Computed values

When orthorhombic V₃AlB₄ (space group Pmmm) is calculated with r2SCAN meta-GGA, the bare Drude plasma energy is 3.72 eV, the minimum Drude plasma frequency over polarization directions is 2.55 eV, the first (lowest) plasmon energy is 22.98 eV, the total solar absorptance of an opaque surface is 47 %, the T_lum (film thickness 10 nm) is 20 % and the energy width ΔE of the hyperbolic window is 0.00 eV.

We ran r2SCAN meta-GGA on tetragonal LaMg₆Ga₂ (space group P4/mmm) and found that its bare Drude plasma energy is 4.79 eV, its first (lowest) plasmon energy is 12.05 eV, its plasmonic quality factor −ε1/ε2 at 633 nm is 0.56, its total solar absorptance of an opaque surface is 28 %, its T_lum (film thickness 10 nm) is 17 % and its energy width ΔE of the hyperbolic window is 0.00 eV.

When tetragonal La₂MgInN (space group P4/mmm) is calculated with r2SCAN meta-GGA, the bare Drude plasma energy is 2.15 eV, the minimum Drude plasma frequency over polarization directions is 2.07 eV, the first (lowest) plasmon energy is 10.20 eV, the total solar absorptance of an opaque surface is 50 %, the T_lum (film thickness 10 nm) is 28 % and the energy width ΔE of the hyperbolic window is 0.00 eV.

We ran r2SCAN meta-GGA on La2Au3Al4Si (space group P-4m2) and found that its bare Drude plasma energy is 4.29 eV, its minimum Drude plasma frequency over polarization directions is 2.98 eV, its first (lowest) plasmon energy is 12.80 eV, its total solar absorptance of an opaque surface is 40 %, its T_lum (film thickness 10 nm) is 23 % and its energy width ΔE of the hyperbolic window is 0.00 eV.

We ran r2SCAN meta-GGA on YZn2Si2 (space group I4/mmm) and found that its bare Drude plasma energy is 5.86 eV, its minimum Drude plasma frequency over polarization directions is 4.93 eV, its first (lowest) plasmon energy is 15.07 eV, its plasmonic quality factor −ε1/ε2 at 633 nm is 0.27, its total solar absorptance of an opaque surface is 38 % and its T_lum (film thickness 10 nm) is 23 %.

We ran r2SCAN meta-GGA on Co5Si (space group Cmmm) and found that its bare Drude plasma energy is 5.76 eV, its minimum Drude plasma frequency over polarization directions is 4.85 eV, its first (lowest) plasmon energy is 18.16 eV, its plasmonic quality factor −ε1/ε2 at 633 nm is 0.25, its total solar absorptance of an opaque surface is 36 % and its T_lum (film thickness 10 nm) is 28 %.

When tetragonal InCrSeF₂ (space group P4/mmm) is calculated with r2SCAN meta-GGA, the bare Drude plasma energy is 5.39 eV, the minimum Drude plasma frequency over polarization directions is 2.91 eV, the first (lowest) plasmon energy is 9.43 eV, the plasmonic quality factor −ε1/ε2 at 633 nm is 1.2, the total solar absorptance of an opaque surface is 45 % and the T_lum (film thickness 10 nm) is 80 %.

When orthorhombic Y₃CuS₂ (space group Immm) is calculated with r2SCAN meta-GGA, the bare Drude plasma energy is 3.05 eV, the minimum Drude plasma frequency over polarization directions is 2.37 eV, the first (lowest) plasmon energy is 12.69 eV, the total solar absorptance of an opaque surface is 54 %, the T_lum (film thickness 10 nm) is 43 % and the energy width ΔE of the hyperbolic window is 0.00 eV.

We ran r²SCAN+rVV10 on LaMgBi2 (space group P4/nmm) and found that its bare Drude plasma energy is 3.81 eV, its minimum Drude plasma frequency over polarization directions is 2.21 eV, its first (lowest) plasmon energy is 12.09 eV, its total solar absorptance of an opaque surface is 50 %, its T_lum (film thickness 10 nm) is 27 % and its energy width ΔE of the hyperbolic window is 0.00 eV.

We ran r2SCAN meta-GGA on orthorhombic Sc₂TiPt₂In₃ (space group Amm2) and found that its bare Drude plasma energy is 3.77 eV, its minimum Drude plasma frequency over polarization directions is 2.38 eV, its first (lowest) plasmon energy is 12.74 eV, its plasmonic quality factor −ε1/ε2 at 633 nm is 0.12, its total solar absorptance of an opaque surface is 40 % and its T_lum (film thickness 10 nm) is 20 %.

We ran r2SCAN meta-GGA on orthorhombic La₃Cu₂Si₃ (space group Cmcm) and found that its bare Drude plasma energy is 1.95 eV, its minimum Drude plasma frequency over polarization directions is 1.41 eV, its first (lowest) plasmon energy is 13.47 eV, its total solar absorptance of an opaque surface is 50 %, its T_lum (film thickness 10 nm) is 30 % and its energy width ΔE of the hyperbolic window is 0.00 eV.

When PtAu2Al6 (space group Immm) is calculated with r2SCAN meta-GGA, the bare Drude plasma energy is 7.61 eV, the minimum Drude plasma frequency over polarization directions is 7.40 eV, the first (lowest) plasmon energy is 2.58 eV, the extent of the optically clear region above the plasmon energy is 0.00 eV, the plasmonic quality factor −ε1/ε2 at 633 nm is 4.1 and the total solar absorptance of an opaque surface is 23 %.

We ran r2SCAN meta-GGA on orthorhombic WMoC₂ (space group Imm2) and found that its bare Drude plasma energy is 1.66 eV, its minimum Drude plasma frequency over polarization directions is 1.08 eV, its total solar absorptance of an opaque surface is 50 %, its T_lum (film thickness 10 nm) is 23 %, its energy width ΔE of the hyperbolic window is 0.00 eV and its interband ε2 averaged over 800–2500 nm is 20.

We ran r2SCAN meta-GGA on trigonal Zr₂S₃ (space group P3̄1c) and found that its bare Drude plasma energy is 2.85 eV, its minimum Drude plasma frequency over polarization directions is 1.48 eV, its first (lowest) plasmon energy is 19.68 eV, its plasmonic quality factor −ε1/ε2 at 633 nm is 0.25, its total solar absorptance of an opaque surface is 59 % and its T_lum (film thickness 10 nm) is 72 %.

When tetragonal Lu₂MgGe₂ (space group P4/mbm) is calculated with r2SCAN meta-GGA, the bare Drude plasma energy is 2.95 eV, the minimum Drude plasma frequency over polarization directions is 2.60 eV, the first (lowest) plasmon energy is 15.44 eV, the total solar absorptance of an opaque surface is 52 %, the T_lum (film thickness 10 nm) is 21 % and the energy width ΔE of the hyperbolic window is 0.00 eV.

We ran r2SCAN meta-GGA on Mg7Ag2In (space group P3m1) and found that its bare Drude plasma energy is 5.91 eV, its minimum Drude plasma frequency over polarization directions is 5.38 eV, its first (lowest) plasmon energy is 10.04 eV, its plasmonic quality factor −ε1/ε2 at 633 nm is 0.48, its total solar absorptance of an opaque surface is 25 % and its T_lum (film thickness 10 nm) is 15 %.

We ran r2SCAN meta-GGA on tetragonal FePd₃ (space group I4/mmm) and found that its bare Drude plasma energy is 5.04 eV, its minimum Drude plasma frequency over polarization directions is 4.96 eV, its plasmonic quality factor −ε1/ε2 at 633 nm is 0.32, its total solar absorptance of an opaque surface is 32 %, its T_lum (film thickness 10 nm) is 15 % and its energy width ΔE of the hyperbolic window is 0.00 eV.

We ran r2SCAN meta-GGA on cubic Li₂PtGa (space group F4̄3m) and found that its bare Drude plasma energy is 7.56 eV, its plasmonic quality factor −ε1/ε2 at 633 nm is 2.7, its total solar absorptance of an opaque surface is 21 %, its T_lum (film thickness 10 nm) is 45 % and its interband ε2 averaged over 800–2500 nm is 24.

When orthorhombic Nb₃V₃Sb₂ (space group Pmm2) is calculated with r2SCAN meta-GGA, the bare Drude plasma energy is 2.16 eV, the first (lowest) plasmon energy is 20.17 eV, the total solar absorptance of an opaque surface is 39 %, the T_lum (film thickness 10 nm) is 15 %, the energy width ΔE of the hyperbolic window is 0.00 eV and the interband ε2 averaged over 800–2500 nm is 50.

We ran r2SCAN meta-GGA on orthorhombic TaPd₂ (space group Immm) and found that its bare Drude plasma energy is 5.55 eV, its minimum Drude plasma frequency over polarization directions is 3.81 eV, its first (lowest) plasmon energy is 10.47 eV, its total solar absorptance of an opaque surface is 44 %, its T_lum (film thickness 10 nm) is 22 % and its energy width ΔE of the hyperbolic window is 0.00 eV.

When tetragonal La₄ZrP₅ (space group I4) is calculated with r²SCAN+rVV10, the bare Drude plasma energy is 2.84 eV, the minimum Drude plasma frequency over polarization directions is 2.78 eV, the first (lowest) plasmon energy is 0.90 eV, the extent of the optically clear region above the plasmon energy is 0.00 eV, the total solar absorptance of an opaque surface is 63 % and the T_lum (film thickness 10 nm) is 39 %.

When rhombohedral Ac₂Ni₂Br (space group R3̄m) is calculated with r²SCAN+rVV10, the bare Drude plasma energy is 2.47 eV, the minimum Drude plasma frequency over polarization directions is 1.39 eV, the first (lowest) plasmon energy is 11.33 eV, the plasmonic quality factor −ε1/ε2 at 633 nm is 0.01, the total solar absorptance of an opaque surface is 52 % and the T_lum (film thickness 10 nm) is 42 %.

When Hf2SbTe2 (space group P21/m) is calculated with r²SCAN+rVV10, the bare Drude plasma energy is 2.80 eV, the minimum Drude plasma frequency over polarization directions is 1.73 eV, the first (lowest) plasmon energy is 17.35 eV, the total solar absorptance of an opaque surface is 58 %, the T_lum (film thickness 10 nm) is 36 % and the energy width ΔE of the hyperbolic window is 0.00 eV.

When Sc4AuCBi (space group Cmcm) is calculated with r2SCAN meta-GGA, the bare Drude plasma energy is 1.60 eV, the minimum Drude plasma frequency over polarization directions is 1.53 eV, the first (lowest) plasmon energy is 13.89 eV, the total solar absorptance of an opaque surface is 54 %, the T_lum (film thickness 10 nm) is 29 % and the energy width ΔE of the hyperbolic window is 0.00 eV.